At the HSEsol level, monoclinic La2ScInO6 (P2_1/c) (-2.4% (001) biaxial strain) shows a calculated electronic band gap of 6.04 eV.
According to GGA-PBEsol, HfGeO4 (P-4m2) has a calculated electronic band gap of 1.11 eV.
According to GGA-PBEsol, orthorhombic Au2InAs (Pmn2_1) has a calculated electronic band gap of 0.00 eV.
At the PBE+D4 level, low quartz (silica) (+2.4% axial strain along [0001] at fixed cross-section) shows a calculated electronic band gap of 5.73 eV. When unstrained SiO2 (hexagonal, P3121) is measured, the band gap is 8.9 eV (direct).